Calculated properties

HSE12s predicts that a film with its surfaces parallel to the (100) planes of Ti2NbC (about 10 Å thick (on the ordered crystal's own axes), with Cr for the outermost Ti) has a computed electronic band gap of 0.00 eV.
HISS+SOC predicts that the (11-20) surface plane of Ta3MoGa2C2 (P3m1, #156) (7.7 Å film) has a computed electronic band gap of 0.00 eV.
HSEsol gives the (10-11) surface plane of Mo6Ni7 (R-3m, #166) (12.1 Å film) a computed electronic band gap of 0.00 eV.
GW (G0W0@HSE06) gives ordered Al0.5Ga1.5SiO5 (Cm, #8) a computed electronic band gap of 6.69 eV.